Simulation summary

We ran HSE on monoclinic strontium calcium oxide (Sr₃CaO₁₂) in C2, no. 5 and found that its ΔEf is -1.4 eV/atom.
When Co3Ni in I4/mmm is calculated with GGA-PBEsol, the ΔEf is 0.0 eV/atom.
We ran PET-OMat-S (machine-learned potential) on monoclinic InAlGa₂As₂Sb₂ in Cm, no. 8 and found that its ΔEf is -0.2 eV/atom.
We ran rVV10 on monoclinic Zr₄Se₂TeS₅ in Cm, no. 8 and found that its ΔEf is -1.5 eV/atom.
We ran r²SCAN on orthorhombic silver copper fluoride (AgCuF₃) in Pnma, no. 62 (remark: doubtful: it relaxed to a cell whose proportions differ from the given one's by over 8%) and found that its ΔEf is -1.6 eV/atom.
We ran optB86b-vdW on VMoFe2 in P4/mmm (remark: doubtful: it includes the strain energy of another functional's geometry) and found that its ΔEf is -0.1 eV/atom.
When TiNb3CN3 in R3m is calculated with MS0 (remark: doubtful: it includes the strain energy of another functional's geometry), the ΔEf is -1.1 eV/atom.
We ran GGA-PBEsol on monoclinic Mg₃ZnAl intermetallic in C2/m, no. 12 and found that its ΔEf is 0.0 eV/atom.
We ran r²SCAN+D3(BJ) on triclinic Ba₂Ga₂Al₂Se₅S₃ in P1, no. 1 (remark: doubtful: it includes the strain energy of another functional's geometry) and found that its ΔEf is -1.5 eV/atom.
When Mg4Pt2PdAu in R-3m is calculated with HSE (remark: doubtful: it includes the strain energy of another functional's geometry), the ΔEf is -0.8 eV/atom.
When tetragonal PtAg₃ intermetallic in I4/mmm, no. 139 is calculated with r²SCAN, the ΔEf is 0.0 eV/atom.
When orthorhombic V₂MoAl intermetallic in Ama2, no. 40 is calculated with LDA (remark: doubtful: it includes the strain energy of another functional's geometry), the ΔEf is -0.2 eV/atom.
We ran r²SCAN on tetragonal Zr₄Se₃S in I4mm, no. 107 and found that its ΔEf is -1.5 eV/atom.
When orthorhombic zirconium tantalum nitride (ZrTaN₃) in Pnma, no. 62 is calculated with LDA (remark: doubtful: it includes the strain energy of another functional's geometry), the ΔEf is -1.9 eV/atom.
We ran AM05 on BaCaTe4 in P4/nbm (remark: doubtful: it includes the strain energy of another functional's geometry) and found that its ΔEf is -1.1 eV/atom.
We ran GGA-PBEsol on monoclinic barium niobium oxide (BaNb₂O₆) in C2/m, no. 12 and found that its ΔEf is -2.9 eV/atom.
When ZnAl in P4/mmm is calculated with LDA (remark: doubtful: it includes the strain energy of another functional's geometry), the ΔEf is 0.0 eV/atom.
When tetragonal BaPd₂InAl intermetallic in P4/nmm, no. 129 is calculated with GGA-PBEsol, the ΔEf is -0.7 eV/atom.
We ran HSE on cubic Ag₄TeO₄S in P2₁3, no. 198 (remark: doubtful: it includes the strain energy of another functional's geometry) and found that its ΔEf is -0.7 eV/atom.
We ran rVV10 on monoclinic niobium tungsten molybdenum selenide (NbWMoSe₆) in Cm, no. 8 and found that its ΔEf is -0.6 eV/atom.
We ran r²SCAN on Pt9LiAg2 in P-3m1 and found that its ΔEf is -0.1 eV/atom.
We ran MACE-MPA-0 (machine-learned potential) on tetragonal Mg₄PdAl intermetallic in I422, no. 97 and found that its ΔEf is -0.3 eV/atom.
We ran TM on Zn3V2O8 in Cmce (remark: doubtful: it includes the strain energy of another functional's geometry) and found that its ΔEf is -2.0 eV/atom.
We ran r²SCAN+D3(BJ) on orthorhombic MoSSe in Pnnm, no. 58 and found that its ΔEf is -0.9 eV/atom.
When monoclinic Pt₃SnSeS₇ in Cm, no. 8 is calculated with PET-OMat-S+D3(BJ) (machine-learned potential) (remark: doubtful: it relaxed to a cell whose proportions differ from the given one's by over 8%), the ΔEf is -0.5 eV/atom.
When Gd2CoAl4Ge2 in I4/mmm is calculated with PET-OMat-S (machine-learned potential), the ΔEf is -0.7 eV/atom.
We ran SCAN+rVV10 on Sc2Pd2Sn in P4/mbm (remark: doubtful: it includes the strain energy of another functional's geometry) and found that its ΔEf is -1.0 eV/atom.
We ran MS0 on monoclinic titanium niobium tantalum carbide (Ti₃Nb₃Ta₂C₆) in Pm, no. 6 (remark: doubtful: it includes the strain energy of another functional's geometry) and found that its ΔEf is -0.6 eV/atom.
We ran HSE on tetragonal MgHf₁₂In₃ intermetallic in P4/mmm, no. 123 and found that its ΔEf is -0.1 eV/atom.
We ran rVV10 on monoclinic zirconium tantalum selenide (Zr₂TaSe₆) in C2/m, no. 12 and found that its ΔEf is -1.1 eV/atom.
We ran HSE on monoclinic Ca₄Ag₃PdZn₂ intermetallic in C2, no. 5 and found that its ΔEf is -0.4 eV/atom.
We ran BLYP on monoclinic CoPdAu₂Sn₄ intermetallic in C2/m, no. 12 (remark: doubtful: it includes the strain energy of another functional's geometry) and found that its ΔEf is -0.1 eV/atom.